When Sb on Te's site in Ag6W3O8(TeO3)4 (C2/c) (site 8f at 0.23 0.37 0.65) is calculated with r²SCAN with HSE06 band edges (remark: further charges may be stable), the ZPL energy for electron capture by the 0 charge state is 2.97 eV, the reorganisation energy λ for electron capture by a centre of charge 0 is 0.70 eV, the mean energy of the phonons coupled to electron capture by a center of charge 0 is 58 meV, the classical nonradiative multiphonon (NMP) barrier for electron capture in charge state 0 is 1.83 eV, the photoluminescence peak energy for radiative recombination of a conduction-band electron with the defect in charge state 0 is 2.27 eV and the FWHM at room temperature of the luminescence from electron capture by a centre of charge 0 is 0.53 eV.